{"formula": "W2SSe3", "sg": "P3m1", "case": "neutral W vacancy (site 1 of 4), 48-atom cell", "xc": "LDA", "remark": "doubtful: the moment doesn't fit the electron count, so bands are partly filled on this k-mesh", "total magnetization of the cell [μB]": 0.663, "maximum spin magnetic moment on a single atom [μB]": 0.057}